First-principles data

compound, system, method, remark, result
RP-structured Ba2TiO4, "stress-free, space group I4/mmm, the ideal Ruddlesden-Popper cell's axes a ≤ b, single domain at 0 K and fixed strain", LDA, the same calculation in r2SCAN+rVV10 missed its lab check; functionals give different space groups, b-axis large-signal dielectric constant κ for a ±1 MV/cm field swing 128; b-axis polarization induced by an electric field of 1 MV/cm 11.21 μC/cm²; dielectric energy density at an applied field of 1 MV/cm in the b direction 3.89 J/cm³
Ca-substituted anatase TiO2 with 2 Ca on the Ti sublattice and 2 vacancies on the O sublattice per 8 f.u., "most stable of the configurations tested, unstressed P-1 structure, axes as in ideal anatase with a ≤ b, single-domain constant-strain values at 0 K", LDA, the same calculation in r2SCAN+rVV10 missed its lab check; the anatase cell is probably only metastable; the anatase cell is partly reconstructed, ΔD/(ε_0 ΔE) along c between E = ±1 MV/cm 15.4; P_ind along c (E = 1 MV/cm) 1.27 μC/cm²; ESD at 1 MV/cm along c 0.63 J/cm³
Al/F co-doped SrHfO3 perovskite (1 Al replacing Hf and 1 F replacing O per 8 f.u.), "minimum-energy configuration among those sampled, fully optimized, P1 symmetry, a ≤ b ≤ c in pseudocubic notation, monodomain, clamped-cell response at 0 K", LDA, not checked against measurements, "ΔD/(ε_0 ΔE) along c between E = ±1 MV/cm 29.9; polarization change ΔP from 0 to 1 MV/cm along the stiffer of the ±c directions 2.55 μC/cm²; energy-storage density W at E = 1 MV/cm (E ∥ c, stiffer polarity) 1.28 J/cm³; dielectric polarization induced by a c-axis bias of 1 MV/cm of the softer polarity 2.56 μC/cm²; energy storage density at 1 MV/cm in the softer direction along the c axis 1.28 J/cm³"
rutile TiO2 with 1 In for Ti and 1 Sb for Ti in 8 formula units, "lowest arrangement found, stress-free, space group Cm, the ideal rutile cell's axes a ≤ b, single domain at 0 K and fixed strain", LDA, "the same calculation in r2SCAN+rVV10 missed its lab check; the cell is polar, so this may be a frozen ferroelectric's response; undoped rutile TiO2 comes out much too soft", "ΔD/(ε_0 ΔE) along c between E = ±1 MV/cm 119; polarization change ΔP from 0 to 1 MV/cm along the stiffer of the ±c directions 8.91 μC/cm²; energy-storage density W at E = 1 MV/cm (E ∥ c, stiffer polarity) 4.19 J/cm³; dielectric polarization induced by a c-axis bias of 1 MV/cm of the softer polarity 12.03 μC/cm²; energy storage density at 1 MV/cm in the softer direction along the c axis 6.17 J/cm³"
anatase TiO2 with 2 Dy for Ti and 1 O vacancy in 12 formula units, "lowest arrangement found, stress-free, space group P1, the ideal anatase cell's axes a ≤ b, single domain at 0 K and fixed strain", r²SCAN+rVV10 with PBEsol's Born charges and ε∞, this method missed its lab check; the anatase cell is partly reconstructed, "b-axis large-signal dielectric constant κ for a ±1 MV/cm field swing 31.2; electric-field-induced polarisation at 1 MV/cm along the stiffer of +b and −b 2.65 μC/cm²; dielectric energy density at 1 MV/cm applied in the less easily polarised sense of the b axis 1.31 J/cm³; ΔP_b from 0 to 1 MV/cm (E ∥ b, softer sense) 2.70 μC/cm²; energy storage density at 1 MV/cm along b, in the softer direction 1.34 J/cm³"
anatase TiO2 with scandium replacing 3 of the titanium atoms and 1 scandium interstitial in every 16 formula units, "most stable configuration found, cell and ions fully relaxed, P1 symmetry, ideal anatase axes (a ≤ b), single-domain response at fixed strain, T = 0 K", GGA-PBEsol, "the same calculation in r2SCAN+rVV10 missed its lab check; seems to include a switch that may be irreversible; the cell is polar, so this may be a frozen ferroelectric's response", "large-signal permittivity along a over ±1 MV/cm 91.2; field-induced polarization along a at 1 MV/cm (stiffer sense) 5.64 μC/cm²; energy storage density at 1 MV/cm along the a axis, in the stiffer sense 2.76 J/cm³; induced polarization P_ind (1 MV/cm, E ∥ a, softer sense) 10.33 μC/cm²; a-axis stored energy density U at 1 MV/cm for the softer polarity 3.00 J/cm³"
"(La, Sc) co-doped Ruddlesden-Popper Sr2TiO4 (1 La on Sr sites and 1 Sc on Ti sites per 4 formula units)", "lowest arrangement found, stress-free, space group P1, the ideal Ruddlesden-Popper cell's axes a ≤ b, single domain at 0 K and fixed strain", r²SCAN+rVV10 with PBEsol's Born charges and ε∞, "this method missed its lab check; the cell is polar, so this may be a frozen ferroelectric's response", "b-axis large-signal dielectric constant κ for a ±1 MV/cm field swing 61.1; electric-field-induced polarisation at 1 MV/cm along the stiffer of +b and −b 5.24 μC/cm²; dielectric energy density at 1 MV/cm applied in the less easily polarised sense of the b axis 2.47 J/cm³; ΔP_b from 0 to 1 MV/cm (E ∥ b, softer sense) 5.41 μC/cm²; energy storage density at 1 MV/cm along b, in the softer direction 2.56 J/cm³"
Y/Al co-doped SrTiO3 perovskite (2 Y replacing Sr and 2 Al replacing Ti per 8 f.u.), "one SQS supercell relaxed to zero stress, P1 symmetry, a_pc ≤ b_pc ≤ c_pc, monodomain, fixed-strain response at T = 0 K", GGA-PBEsol, "the same calculation in r2SCAN+rVV10 missed its lab check; the cell is polar, so this may be a frozen ferroelectric's response; omits the quantum motion that keeps real SrTiO3 non-polar", "large-signal permittivity along a over ±1 MV/cm 90.0; field-induced polarization along a at 1 MV/cm (stiffer sense) 6.88 μC/cm²; energy storage density at 1 MV/cm along the a axis, in the stiffer sense 3.12 J/cm³; induced polarization P_ind (1 MV/cm, E ∥ a, softer sense) 8.88 μC/cm²; a-axis stored energy density U at 1 MV/cm for the softer polarity 4.22 J/cm³"
"anatase TiO2:La,V (1 La and 1 V at Ti sites, 8-formula-unit cell)", "lowest-energy ordering found, stress-free Cm structure, ideal anatase setting with a ≤ b, clamped single-domain response at 0 K", r²SCAN+rVV10 with PBEsol's Born charges and ε∞, "this method missed its lab check; functionals give different space groups; the cell is polar, so this may be a frozen ferroelectric's response", b-axis large-signal dielectric constant κ for a ±1 MV/cm field swing 69.7; b-axis polarization induced by an electric field of 1 MV/cm 6.08 μC/cm²; dielectric energy density at an applied field of 1 MV/cm in the b direction 2.50 J/cm³
Hf-substituted anatase TiO2 (1 Hf on Ti sites per 8 formula units), "(001)-oriented film under 0% biaxial strain, space group P-42m, axes of the ideal anatase cell with a ≤ b, single domain, 0 K, constant strain", GGA-PBEsol, the same calculation in r2SCAN+rVV10 missed its lab check, effective dielectric constant perpendicular to the film plane over a ±1 MV/cm field range 26.7; out-of-plane induced polarization at 1 MV/cm 2.27 μC/cm²; out-of-plane energy storage density at 1 MV/cm 1.14 J/cm³
Zr-substituted perovskite SrTiO3 (1 Zr on Ti sites per 4 formula units), "(110) epilayer with +2% strain along both in-plane directions, space group P1, referred to pseudocubic axes a ≤ b, monodomain, constant strain, 0 K", GGA-PBEsol, "the same calculation in r2SCAN+rVV10 missed its lab check; for one orientation of the dopants; seems to include a switch that may be irreversible; the cell is polar, so this may be a frozen ferroelectric's response; omits the quantum motion that keeps real SrTiO3 non-polar", "effective dielectric constant perpendicular to the film plane over a ±1 MV/cm field range 155; induced out-of-plane polarisation at a field of 1 MV/cm, in the stiffer sense 6.96 μC/cm²; capacitive energy density at 1 MV/cm (E ⊥ film plane, stiffer bias direction) 3.45 J/cm³"
La/Al co-doped CaTiO3 perovskite (2 La replacing Ca and 2 Al replacing Ti per 8 f.u.), "one SQS supercell relaxed to zero stress, P1 symmetry, a_pc ≤ b_pc ≤ c_pc, monodomain, fixed-strain response at T = 0 K", r²SCAN+rVV10 with PBEsol's Born charges and ε∞, "this method missed its lab check; the perovskite cell's tilts and polarity may come from its cation order; the cell is polar, so this may be a frozen ferroelectric's response; r2SCAN+rVV10 overestimates undoped CaTiO3's permittivity", "large-signal permittivity along a over ±1 MV/cm 80.7; field-induced polarization along a at 1 MV/cm (stiffer sense) 6.44 μC/cm²; energy storage density at 1 MV/cm along the a axis, in the stiffer sense 2.99 J/cm³; induced polarization P_ind (1 MV/cm, E ∥ a, softer sense) 7.68 μC/cm²; a-axis stored energy density U at 1 MV/cm for the softer polarity 3.67 J/cm³"
"SrO/BaO superlattice (rock salt, (001) orientation)", "2 and 2 cation planes in turn, stress-free, space group P4/nmm, pseudocubic axes a ≤ b, single domain at 0 K and fixed strain", GGA-PBEsol, not checked against measurements, "k value normal to the layers between fields of ±1 MV/cm 35.7; induced polarization P_ind (1 MV/cm, E ⊥ layers) 3.07 μC/cm²; capacitive energy density with an electric field of 1 MV/cm across the layers 1.53 J/cm³"
rutile-phase TiO2 with 1 substitutional Sn on the Ti sublattice per 8-formula-unit supercell, "(101) epilayer on RuO2 with no misfit relaxation, P-1 structure, axes of the rutile prototype, monodomain, 0 K, strain held constant", LDA, the same calculation in r2SCAN+rVV10 missed its lab check; functionals disagree on whether it's polar; for one orientation of the dopants; undoped rutile TiO2 comes out much too soft, effective dielectric constant perpendicular to the film plane over a ±1 MV/cm field range 176; out-of-plane induced polarization at 1 MV/cm 15.47 μC/cm²; out-of-plane energy storage density at 1 MV/cm 6.71 J/cm³
perovskite SrTiO3 with 1 Zn for Sr in 8 formula units, "stress-free, space group Amm2, pseudocubic axes a ≤ b ≤ c, single domain at 0 K and fixed strain", r²SCAN+rVV10 with PBEsol's Born charges and ε∞, "this method missed its lab check; the cell is polar, so this may be a frozen ferroelectric's response; omits the quantum motion that keeps real SrTiO3 non-polar", large-signal permittivity along a over ±1 MV/cm 124; induced dipole moment per unit volume along a at 1 MV/cm 10.89 μC/cm²; a-axis stored energy density U at 1 MV/cm 4.58 J/cm³
Sn-substituted anatase TiO2 (2 Sn on Ti sites per 8 formula units), "one special quasirandom structure, unstressed, C2/m, a ≤ b in the ideal anatase setting, single-domain constant-strain response at 0 K", LDA, the same calculation in r2SCAN+rVV10 missed its lab check, large-signal permittivity along a over ±1 MV/cm 46.5; induced dipole moment per unit volume along a at 1 MV/cm 4.03 μC/cm²; a-axis stored energy density U at 1 MV/cm 1.99 J/cm³
rutile-phase TiO2 with 4 substitutional Ge on the Ti sublattice per 8-formula-unit supercell, "one stress-free SQS cell, Cm symmetry, axes of ideal rutile with a ≤ b, monodomain, T = 0 K, fixed strain", r²SCAN+rVV10 with PBEsol's Born charges and ε∞, "this method missed its lab check; seems to include a switch that may be irreversible; the cell is polar, so this may be a frozen ferroelectric's response; undoped rutile TiO2 comes out much too soft", "b-axis large-signal dielectric constant κ for a ±1 MV/cm field swing 88.0; electric-field-induced polarisation at 1 MV/cm along the stiffer of +b and −b 4.34 μC/cm²; dielectric energy density at 1 MV/cm applied in the less easily polarised sense of the b axis 2.05 J/cm³; ΔP_b from 0 to 1 MV/cm (E ∥ b, softer sense) 11.06 μC/cm²; energy storage density at 1 MV/cm along b, in the softer direction 2.01 J/cm³"
La/Al co-doped SrTiO3 perovskite (1 La replacing Sr and 1 Al replacing Ti per 4 f.u.), "lowest-energy configuration found, (110) film under 0% biaxial strain, space group P1, pseudocubic axes with a ≤ b, single domain, constant strain, 0 K", LDA, "the same calculation in r2SCAN+rVV10 missed its lab check; for one orientation of the dopants; seems to include a switch that may be irreversible; the cell is polar, so this may be a frozen ferroelectric's response; omits the quantum motion that keeps real SrTiO3 non-polar", "effective dielectric constant perpendicular to the film plane over a ±1 MV/cm field range 112; induced out-of-plane polarisation at a field of 1 MV/cm, in the stiffer sense 6.91 μC/cm²; capacitive energy density at 1 MV/cm (E ⊥ film plane, stiffer bias direction) 3.20 J/cm³"
rutile modification of TiO2, "(101) film at -1% biaxial strain, space group P21/c, the ideal rutile cell's axes, single domain at 0 K and fixed strain", GGA-PBEsol, the same calculation in r2SCAN+rVV10 missed its lab check; undoped rutile TiO2 comes out much too soft, effective dielectric constant perpendicular to the film plane over a ±1 MV/cm field range 329; out-of-plane induced polarization at 1 MV/cm 29.02 μC/cm²; out-of-plane energy storage density at 1 MV/cm 10.47 J/cm³
rs-MgO, "(111) film at 0% biaxial strain, space group Fm-3m, pseudocubic axes a ≤ b ≤ c, single domain at 0 K and fixed strain", GGA-PBEsol, "not checked against measurements; r2SCAN+rVV10 misses the rise in permittivity seen in real (Be,Mg)O films", effective dielectric constant perpendicular to the film plane over a ±1 MV/cm field range 10.1; out-of-plane induced polarization at 1 MV/cm 0.81 μC/cm²; out-of-plane energy storage density at 1 MV/cm 0.40 J/cm³
perovskite CaHfO3, "(001) film at 0% biaxial strain, space group P21/m, pseudocubic axes a ≤ b, single domain at 0 K and fixed strain", LDA, not checked against measurements; functionals give different space groups, effective dielectric constant perpendicular to the film plane over a ±1 MV/cm field range 23.9; out-of-plane induced polarization at 1 MV/cm 2.03 μC/cm²; out-of-plane energy storage density at 1 MV/cm 1.02 J/cm³
Mg/La co-doped SrTiO3 perovskite (1 Mg replacing Ti and 2 La replacing Sr per 8 f.u.), "minimum-energy configuration among those sampled, fully optimized, P1 symmetry, a ≤ b ≤ c in pseudocubic notation, monodomain, clamped-cell response at 0 K", LDA, "the same calculation in r2SCAN+rVV10 missed its lab check; functionals disagree on how polar it is; the cell is polar, so this may be a frozen ferroelectric's response; omits the quantum motion that keeps real SrTiO3 non-polar", "large-signal permittivity along a over ±1 MV/cm 136; field-induced polarization along a at 1 MV/cm (stiffer sense) 10.92 μC/cm²; energy storage density at 1 MV/cm along the a axis, in the stiffer sense 4.49 J/cm³; induced polarization P_ind (1 MV/cm, E ∥ a, softer sense) 13.05 μC/cm²; a-axis stored energy density U at 1 MV/cm for the softer polarity 5.41 J/cm³"
perovskite BaTiO3 with 1 Ga_Ti and 1 Nb_Ti substitutions in 8 formula units, "clamped single-domain crystal at 0 K, lowest-energy atomic arrangement found, optimized at zero stress, space group Cm, referred to pseudocubic axes a ≤ b ≤ c", r²SCAN+rVV10 with PBEsol's Born charges and ε∞, "this method missed its lab check; seems to include a switch that may be irreversible; the cell is polar, so this may be a frozen ferroelectric's response", "b-axis large-signal dielectric constant κ for a ±1 MV/cm field swing 123; electric-field-induced polarisation at 1 MV/cm along the stiffer of +b and −b 5.39 μC/cm²; dielectric energy density at 1 MV/cm applied in the less easily polarised sense of the b axis 2.50 J/cm³; ΔP_b from 0 to 1 MV/cm (E ∥ b, softer sense) 16.20 μC/cm²; energy storage density at 1 MV/cm along b, in the softer direction 6.07 J/cm³"
perovskite polymorph of LaYbO3, "SG Pnma, relaxed to σ_ij = 0, pseudocubic a ≤ b ≤ c, one domain, 0 K, fixed strain", r²SCAN+rVV10 with PBEsol's Born charges and ε∞, not checked against measurements, ΔD/(ε_0 ΔE) along c between E = ±1 MV/cm 34.5; P_ind along c (E = 1 MV/cm) 2.96 μC/cm²; ESD at 1 MV/cm along c 1.47 J/cm³